First-principles data

Task: estimate the DFT-HSE06 result for Mg2SnTe4 (I-42m).
Answer: computed band-gap energy 1.81 eV

Q: What does DFT-HSE06 give for Pb4Sn3S6Se (Cm)?
A: The computed band-gap energy is 0.44 eV.

Task: estimate the DFT-PBEsol result for Cd3Ag2Zn (Cmmm).
Answer: computed band-gap energy 0.00 eV

Task: estimate the DFT (LDA) result for Ca2CdO3 (C2/c).
Answer: computed band-gap energy 1.95 eV

Task: estimate the DFT-HSE06 result for Ag2CuInS4 (Aem2).
Answer: computed band-gap energy 0.00 eV

Task: estimate the DFT-HSE06 result for Mg4RhAu (Cmmm).
Answer: computed band-gap energy 0.00 eV

Task: estimate the DFT-HSE06 result for Sc3Te4 (I-43d) (on the lattice of Np3Te4).
Answer: computed band-gap energy 0.00 eV

Q: What does RS-DDH give for Sr3Al3Si2SbO14 (P321) (+0.75% biaxial strain in the (0001) plane)?
A: The computed band-gap energy is 7.39 eV.

Task: estimate the rev-vdW-DF2 result for Hf2Ti2SnS10 (C2/m) (at 4 gigapascals).
Answer: computed band-gap energy 0.00 eV

Task: estimate the DFT-PBEsol result for ZrAlMoN3 (I4mm).
Answer: computed band-gap energy 0.00 eV

Q: What does WC give for Zr2Sn (P4/nmm) (with the lattice vectors of Zr2Ge)?
A: The computed band-gap energy is 0.00 eV.

Q: What does rev-vdW-DF2 give for C8H20AuF6N4P (C2/m) (at 2 gigapascals)?
A: The computed band-gap energy is 3.34 eV.